First-principles data

An O atom (in C3H8AlO2; bonded to C and Al; accepting an H bond from O) of the adsorbed product of the step O-AlMe(OiPr)* + H2O → O-Al(OH)(OiPr)* + CH4 (earlier: AlMe2(OiPr) monomer binds at O-H and loses Me as CH4) on (101)-oriented α-cristobalite SiO<sub>2</sub> with a single-silanol surface concentration of 4.9 × 10¹⁴ cm⁻² (at a coverage of 0.61/nm²) was studied in PBEsol ΔSCF on r2SCAN+rVV10 geometries (remark: not checked against measurements; the product may have lower forms), where its O 1s core-level shift with respect to O bound to C and Al in gaseous dimethylaluminum isopropoxide equals 0.05 eV.
Within LAK with a full core hole on r2SCAN geometries, an O atom (of a hydroxyl; neighbours Zn at 2.04 Å (which has 5 O), Ga at 2.17 Å (6 O), In at 2.32 Å (6 O); H at 0.986 Å; 0.99 Å from the defect) at interstitial H (charge +1; as a hydroxyl; nearest metals Zn at 2.2 Å, In at 2.6 Å, Ga at 2.7 Å, In at 2.8 Å and Ga at 2.9 Å) in InGaZnO<sub>4</sub> in the amorphous state (remark: such values missed their lab check; a learned potential made the glass) is found to have a chemical shift of the O K absorption edge onset vs. the same atom with the defect absent of 1.54 eV and an O K-edge absorption centroid shift relative to the same atom without the defect of 0.64 eV.
The reaction SnCl4(g) + H* → SnCl3* + HCl(g) (exchange with a surface group; the two bonds swap partners) at a surface Si atom on Si(110)-H surface (1.25 nm² surface cell) was studied in r2SCAN+rVV10 (remark: not checked against measurements), where its adsorption energy of the reactant before it reacts (negative values mean binding) equals -0.33 eV, its ΔE<sub>rxn</sub> from the separated reactants to the separated products equals -0.03 eV, its reaction energy to the adsorbed product state, referenced to the separated reactants, before desorption equals -0.30 eV and its desorption energy of the gaseous product equals 0.27 eV.
the aqueous cleavage of the Si-O bond of Si(OH)3-OSiH3 (a cluster model of SiO2) by water (6 further explicit waters, in pure water, associative path) was studied in ωB97M-V/C-PCM//B3LYP-D4 (remark: this method missed its lab check; the change with temperature is unreliable), where its log10 of the per-bond transition state theory rate in s⁻¹ at 80 °C in pure H2O equals -1.1 and its log10 of the per-bond transition state theory rate in s⁻¹ at 160 °C in pure H2O equals -0.6.
Within r2SCAN + defect scattering theory, an interstitial N atom (N<sub>i</sub>) in AlPd (P2<sub>1</sub>3) (remark: not checked against measurements) is found to have a residual resistivity increase per at.% of defects, dilute limit of 59.4 μΩ cm per at.%.
Within PBEsol + defect scattering theory, off-center O on Si's site in zirconium disilicide (Cmcm) (4c Si position, closest atom Si at 2.60 Å) (remark: not checked against measurements) is found to have an orientationally averaged specific residual resistivity (dilute limit) of 46.7 μΩ cm per at.%.
Cd on Hf's site in monoclinic HfO2 (P21/c) (in its lowest form at each charge) was studied in HSE06 (remark: not checked against measurements), where its hydrostatic strain-induced shift in formation energy for charge state q = 0 at ΔV/V = -1.5% equals 148 meV, its hydrostatic strain-induced shift in formation energy for charge state q = 0 at ΔV/V = +1.5% equals -140 meV, its E<sub>form</sub>(ε<sub>biax</sub> = -2%) − E<sub>form</sub>(ε<sub>biax</sub> = 0), (001) plane, q = 0 equals 331 meV, its E<sub>form</sub>(ε<sub>biax</sub> = +2%) − E<sub>form</sub>(ε<sub>biax</sub> = 0), (001) plane, q = 0 equals -380 meV, its change in defect formation energy at -1% strain under uniaxial stress along [100], charge state 0 equals 81 meV and its change in defect formation energy at +1% strain under uniaxial stress along [100], charge state 0 equals -83 meV.
Within r2SCAN, an O atom (bonded to 4 In; 3.52 Å from the defect) at interstitial H (charge +1; as a hydroxyl; nearest metals In at 2.9 Å, In at 2.9 Å, In at 2.9 Å, In at 3.1 Å and In at 3.1 Å) in amorphous In2O3 (remark: not checked against measurements; a learned potential made the glass; without the cell's charged background, about 0.2 eV higher per unit of positive charge; with the core hole its sign may differ) is found to have an initial-state O 1s core-level binding energy shift relative to the O average in the defect-free film of 0.37 eV and an initial-state ΔBE(O 1s) vs. the same atom without the defect of 0.04 eV.
CH<sub>2</sub>C(O)CHC(C)O adsorbed on the Ru (0001) facet was studied in rev-vdW-DF2, where its q<sub>Bader</sub>(ads) equals -1.43 e, its adsorption-induced work function change at a coverage of one adsorbate per 1.02 nm² equals -0.15 eV and its harmonic ν<sub>max</sub> of the adsorbate equals 3100 cm-1.
The reaction [C6H6N]* + HfCp2Cl2 → Cl* + [C6H6N]Hf(C5H5)2Cl (HfCp2Cl2 = dichlorobis(cyclopentadienyl)hafnium) at a full inhibitor layer of aniline (bound by aniline → C6H6N* + ½ H2; 5.4 per nm²), less one molecule per cell, on clean Cu(111) (supercell area 1.48 nm², p<sub>gas</sub> = 10 Pa) was studied in transition-state theory on r2SCAN+rVV10 (remark: not checked against measurements; a surface atom is drawn up, over an unknown barrier; an inhibitor lifts off the surface, over an unknown barrier; an unconfirmed saddle; with estimated vibrations), where its k<sub>B</sub> T² d ln k/dT for the reaction from the adsorbed state at 250 °C equals 2.37 eV, its log10(ν / s⁻¹) of the reaction out of the adsorbed state at 250 °C equals 12.6, its common logarithm of the forward reaction rate coefficient (per second, from the adsorbed state) at 250 °C equals -10.2, its log10 of the reverse rate constant in s⁻¹ at 250 °C equals 6.7 and its log10 of the reaction probability per impingement at T = 250 °C equals -22.7.
a parallel bilayer of HfSe2 sliding from AbC AbC to AbC BcA stacking (sites labeled bottom to top, uppercase for anions and lowercase for cations) was studied in r2SCAN+rVV10, where its lattice constant (fixed at the monolayer value) equals 3.748 Å.
Within r2SCAN, an In atom (with a share of the trapped electrons; neighbours O at 2.16, 2.20, 2.27, 2.36 and 2.44 Å; nearest metal Zn at 3.07 Å; 1.9 Å from the defect) at an O vacancy (charge 0; the missing O was bonded to 2 In and 1 Zn; nearest metals Zn at 1.6 Å, In at 1.9 Å, In at 2.3 Å, Zn at 2.7 Å and Zn at 3.1 Å) in amorphous In-Zn mixed oxide with a molar In-to-Zn ratio of 1:3 (remark: a learned potential made the glass; it may ionize in a larger cell) is found to have an excess s-electron population in the atomic sphere over that of the same atom in the absence of the defect of 0.10.
Within HSE06, the H–H complex (H<sub>i</sub>–H<sub>i</sub>) in HZO (Pc) (alloy with ordered site occupancies, energetically preferred defect structure taken separately for each charge) (remark: the pair may not be bound; not checked against measurements) is found to have a change in charged-state formation energy at E<sub>F</sub> = VBM, q = +2, hydrostatic ΔV/V = -1.5% of 86 meV, a change in charged-state formation energy at E<sub>F</sub> = VBM, q = +2, hydrostatic ΔV/V = +1.5% of -100 meV, a change in defect formation energy at -2% biaxial strain in the (001) plane for charge state +2, with the Fermi level at the VBM of 165 meV, a change in defect formation energy at +2% biaxial strain in the (001) plane for charge state +2, with the Fermi level at the VBM of -180 meV, a strain-induced shift in formation energy for charge state q = +2 with E<sub>F</sub> at the valence band maximum, uniaxial stress along [100], ε = -1% of 79 meV and a strain-induced shift in formation energy for charge state q = +2 with E<sub>F</sub> at the valence band maximum, uniaxial stress along [100], ε = +1% of -73 meV.
gaseous AsCl2(SMe) (name: dichloro(methanethiolato)arsine) was studied in r2SCAN-D4//ωB97X-D3(BJ) (remark: not checked against measurements), where its vertical ionization energy equals 9.37 eV, its IE_ad equals 8.96 eV, its EA_vert equals 0.32 eV, its electron affinity (adiabatic) equals 1.73 eV and its anion vertical electron detachment energy (VEDE) equals 2.96 eV.
the first transition state in the aqueous cleavage of the B-O bond of B(OH)F-OSi(OH)3 (a cluster model of borosilicate glass) by HF2⁻ (3 further explicit waters, etchant at 1 mol/L, associative path; at this point: B-F forms) was studied in B3LYP-D4/C-PCM, where its interatomic distance r(B-O) for the bond to the departing group equals 1.385 Å, its imaginary frequency magnitude equals 208 cm-1, its d(B–F) of the forming bond equals 2.073 Å and its entering group–reaction centre–leaving group angle equals 98 deg.
The reaction [C6H5S]* + MoO2Cl2 → Cl* + [C6H5S]MoO2Cl at a full inhibitor layer of benzenethiol (bound by PhSH + OH* → C6H5S* + H2O; 2.7 per nm²) on amorphous Al2O3 with 7.2 OH per nm² (1.11 nm² cell, gas at 10 Pa) was studied in transition-state theory on optB88-vdW//r2SCAN+rVV10 (remark: not checked against measurements; from a constrained structure, not a true saddle; one patch of a glass that a learned potential made; the slab has a lower form; with estimated vibrations), where its k<sub>B</sub> T² d ln k/dT for the reaction from the adsorbed state at 400 °C equals 0.28 eV, its common logarithm of the forward reaction rate coefficient (per second, from the adsorbed state) at 400 °C equals 11.1, its log10 of the reverse rate constant in s⁻¹ at 400 °C equals 9.3 and its log10 of the reaction probability per impingement at T = 400 °C equals 0.0.
SiH<sub>3</sub>Cl adsorbed on the Mo (110) facet was studied in rev-vdW-DF2 (remark: some starts fell apart, so it may be short-lived), where its ΔZPE of adsorption equals -0.06 eV, its q<sub>Bader</sub>(ads) equals -0.71 e, its adsorption-induced work function change at a coverage of one adsorbate per 1.12 nm² equals 0.17 eV and its harmonic ν<sub>max</sub> of the adsorbate equals 1567 cm-1.
aqueous [Ge(OH)4] (tetrahedral, singlet) was studied in ωB97M-V/SMD//B3LYP-D4 with no outer waters, where its HOMO energy equals -11.522 eV, its LUMO energy (may be a diffuse state) equals 0.445 eV, its continuum solvation free energy ΔG<sub>solv</sub> equals -80.2 kJ/mol and its electric dipole moment (μ) equals 0.01 D.
Ru replacing In (Ru<sub>In</sub>) in zinc-blende indium phosphide (defect charge +1, carrier-phonon scattering not included) was studied in HSE06 (partly with r2SCAN force constants) + T-matrix and Boltzmann transport (remark: the same calculation in r2SCAN missed its lab check on dopants that give free carriers; the defect's scattering is probably a little low; from a small supercell, whose images affect the defect strongly), where its lattice thermal conductivity (LTC) with 1 × 10^17 defects/cm^3 at T = 300 K equals 71.6 W m⁻¹ K⁻¹, its lattice thermal conductivity (LTC) with 1 × 10^18 defects/cm^3 at T = 300 K equals 70.7 W m⁻¹ K⁻¹, its k<sub>L</sub> (300 K, defect conc. 1e19 cm⁻³) equals 63.5 W m⁻¹ K⁻¹, its lattice heat conductivity for 1 × 10²⁰ defects per cubic centimetre at 300 K equals 39.1 W m⁻¹ K⁻¹ and its κ<sub>L</sub> at 300 K with 1 × 10²¹ defects/cm³ equals 18.1 W m⁻¹ K⁻¹.
An O atom (bonded to 1 Al at 1.76 Å and 1 In at 2.14 Å with an angle of 103°; 0.2 Å into the amorphous Al2O3 from the interface) in a stack of Al<sub>2</sub>O<sub>3</sub> on indium-terminated (001) InP was studied in HSE06 (remark: one small model of the interface), where its ground-state O partial charge from intrinsic atomic orbitals equals -0.88 e.
Within ωB97X-D3(BJ), gaseous SiH3(hfac)⁺ (doublet, in loosely held pieces, cation of: (hexafluoroacetylacetonato)silane) is found to have a shortest Si–H interatomic distance of 1.463 Å and a shortest Si–O interatomic distance of 1.710 Å.
Within harmonic transition-state theory on r2SCAN+rVV10//rev-vdW-DF2, *CH<sub>2</sub>CH → *C<sub>2</sub>H<sub>2</sub> + *H on Mo<sub>5</sub>Si<sub>3</sub>(110) (Si-terminated) (remark: the same calculation in rev-vdW-DF2 missed its lab check on barriers; the barrier may be too low, as DFT didn't follow the whole path) is found to have a base-10 logarithm of the forward reaction rate constant in s⁻¹ at 200 °C of 6.6, a base-10 logarithm of the forward reaction rate constant in s⁻¹ at 300 °C of 7.7, a base-10 logarithm of the forward reaction rate constant in s⁻¹ at 400 °C of 8.4 and a log10 of the site-normalized backward rate constant in s⁻¹ at unit coverages, 300 °C of 2.9.
one excess Mg atom in hydrogenated a-SiN at 20 at.% H (charge state q = +2, lowest-energy site per supercell, averaged over supercells) was studied in r2SCAN (remark: the glass is a bond-switching model; the guest binds to a flaw of the glass in some cells), where its Bader partial charge of magnesium equals 1.73 e and its total spin magnetic moment equals 0 μB.
Within HSE06, a TiN-electrode MIM stack, TiN(001)/a-Al<sub>2</sub>O<sub>3</sub>/TiN(001) (at interface 2) (remark: one small model of the interface; this method failed its lab check) is found to have a Φ<sub>Bn</sub> = E<sub>C</sub>(oxide) − E<sub>F</sub>(metal) of 0.95 eV.
Within PBE0-D3(BJ)//ωB97X-D3(BJ), the gas-phase dissociative ionization e⁻ + IrCp → Ir⁺ + Cp + 2 e⁻ (remark: not checked against measurements; includes a large, rough spin-orbit shift; a ground state's spin is unsure) is found to have a thermochemical threshold at 0 K of 11.77 eV.
The reaction P-O + HCl → P-Cl + H-O of one molecule with one P-O bond in Si<sub>32</sub>P<sub>4</sub>O<sub>74</sub> model of phosphosilicate glass with one phosphorus atom per eight silicon atoms (at the transition state for a representative 1.57 Å P–O bond, attacked P coordinated by 4 O, leaving O by 1 P and 1 Si at 122° to the bond) was studied in r2SCAN+rVV10 (remark: the glass is a bond-switching model), where its Bader effective charge of the P being attacked equals 3.49 e, its QTAIM charge of the leaving O atom equals -1.46 e, its net Bader charge on the reacting molecule's Cl equals -0.60 e and its Bader effective charge of the H atom that undergoes transfer equals 0.66 e.
Within r2SCAN+rVV10, an O dangling bond (back-bonded to two Al atoms) with added H near the amorphous Al<sub>2</sub>O<sub>3</sub>/monolayer MoS<sub>2</sub> interface (depth in a-Al<sub>2</sub>O<sub>3</sub> = 1.8 Å, relative to interface 1) (remark: one site in one model; shallow levels aren't counted; a lower structure may be missing) is found to have an equilibrium defect charge for any Fermi-level position within the band gap of monolayer MoS<sub>2</sub> of 0.00 e.
The reaction Si-N + HCl → Si-Cl + H-N of one molecule with one Si-N bond in Si<sub>3</sub>N<sub>4</sub> in the amorphous state (lowest located in a site search for this bond type) was studied in PBE0-D3(BJ) on r2SCAN+rVV10 geometries (remark: the same calculation in r2SCAN+rVV10 missed its lab check on reaction energies; a learned potential made the glass; the attacked bond doesn't fully break), where its energy of the product minus that of the free molecule plus the empty glass equals -0.36 eV.
The reaction N-AlMeCl* + NH2 → N-AlCl(CH2)* + NH3 (hydrogen abstraction by a radical; following N-H* + AlMe2Cl → N-AlMeCl* + CH4; the grafted Al is bonded to one N and one NH2 of the surface) on AlN(10-10), with one NH2 on each top Al and one H on each top N (0.93 nm² cell) was studied in RPBE//r2SCAN+rVV10 (remark: not checked against measurements), where its E<sub>a</sub> (from the adsorbed state) equals 0.15 eV, its barrier height measured from the separated reactants equals 0.14 eV, its reverse barrier from the adsorbed products equals 0.66 eV and its overall ΔE‡ including the desorption step (greatest rise from any state to any that follows it) equals 0.15 eV.
Within r2SCAN on r2SCAN+rVV10 geometries, a C atom (bonded to 3 H and Si; C-Si 1.91 Å) of intact adsorbed SiMe3(NHSiMe3) on Ir(111), with a quarter layer of O in fcc hollows (2×2) (coverage 0.98 per nm²) is found to have a ground-state q<sub>Bader</sub>(C) of -0.72 e, a Bader charge on C in the core-hole state, including the charge of the hole of -1.43 e and an adsorbate's uptake of Bader electrons in response to core ionisation (overstates the charge transfer) of 0.40.
Within PBEsol + non-self-consistent spin-orbit coupling on rescaled r2SCAN geometries, a free-standing 1.75 nm thick (0001) film of MoP (P-6m2) (11 atomic layers, both faces Mo-terminated) is found to have a N(E<sub>F</sub>) of 0.526 states/(eV atom).
The S–O complex (S<sub>Ge</sub>–O<sub>i</sub>) in diamond-cubic germanium (defect charge +2, lattice constants taken from experiment) was studied in r2SCAN, where its average net Bader charge of 2 germanium atoms at a distance of 4.0 Å from the defect centre equals 0.01 e, its Q_Ge (Bader, single atom at r = 4.7 Å from the defect centre) equals 0.00 e, its average net Bader charge of 2 germanium atoms at a distance of 4.8 Å from the defect centre equals 0.00 e, its Q_Ge (Bader, single atom at r = 5.0 Å from the defect centre) equals -0.02 e and its Q_Ge (Bader, single atom at r = 5.3 Å from the defect centre) equals 0.00 e.